Calculated properties

Formula	Symmetry	System	Functional	Density of states within about 0.2 eV of the Fermi level [states/eV per atom]
trigonal GeHf2C2Sn	P3m1	-	SCAN	0.276
monoclinic TiTaRu2Si4	P2/m	on the lattice of TiTaNi2Si4	vdW-DF-cx	0.640